formula; symmetry; system; functional; remark; result
α-FeHO2; -; 300 K; r²SCAN+U; -; "median speed (heat carriers along the best direction) 3.1 km/s; median lifetime (heat carriers along the best direction) 5.9 ps"
CuS3Sb; R-3, No. 148; -; HSE06+SOC; -; "undoped Seebeck coefficient with scattering by density of states (600 K) -678 μV/K; undoped Seebeck coefficient with scattering by density of states (900 K) -439 μV/K"
La4O4Se3; Amm2, No. 38; 300 K; r²SCAN; -; "lattice thermal conductivity (a) 4.6 W/(m K); lattice thermal conductivity (b) 5.9 W/(m K); lattice thermal conductivity (c) 2.8 W/(m K)"
Fe9O10; P-1, No. 2; -; r²SCAN+U; -; "mean phonon frequency (Fe) 206 cm-1; mean phonon frequency (O) 388 cm-1"
CeSe2Br2; C2/m; at 300 K; r²SCAN+rVV10; -; "lattice thermal conductivity 0.79 W/(m K); isotopically pure lattice thermal conductivity 0.79 W/(m K); lattice thermal conductivity in 100 nm grains 0.63 W/(m K); lattice thermal diffusivity 0.61 mm²/s; isochoric heat capacity 1.29 MJ/(m³ K); heat capacity weighted anharmonic linewidth percent of frequency 3.6"
Ba3InS6Sm; R-3c, No. 167; 300 K; r²SCAN+rVV10; -; "frequency below which heat is carried (50%) 35 cm-1; frequency below which heat is carried (90%) 125 cm-1"
DyPdSb; P63mc; holes; r²SCAN+SOC; The undoped crystal's own electrons and holes change the coefficient by 10 μV/K or more up to 10²⁰ per cm³ at 300 K, up to 10²⁰ at 600 K and up to 10²⁰ at 900 K, and the second set's often at heavier doping and lower temperature too. Those values, of which some even have their sign reversed, hang on the overlap, and on giving electrons and holes the same relaxation time. In the DFT code and without spin-orbit coupling, HSE06 gives these bands no gap; "highest power factor over relaxation time (300 K) 1.2 ×10¹⁰ W/(m K² s); highest power factor over relaxation time (600 K) 6.0 ×10¹⁰ W/(m K² s); highest power factor over relaxation time (900 K) 14 ×10¹⁰ W/(m K² s)"
MgSb2Sr2; Cmc2_1, No. 36; holes; r²SCAN+SOC; The undoped crystal's own electrons and holes change the coefficient by 10 μV/K or more up to 10¹⁸ per cm³ at 900 K, and the second set's often at heavier doping and lower temperature too. Those values hang on the gap, and on giving electrons and holes the same relaxation time. r2SCAN usually makes a gap too narrow. HSE06 gives these bands a gap of 1.17 eV; "highest power factor over relaxation time (300 K) 5.2 ×10¹⁰ W/(m K² s); highest power factor over relaxation time (600 K) 14 ×10¹⁰ W/(m K² s); highest power factor over relaxation time (900 K) 22 ×10¹⁰ W/(m K² s)"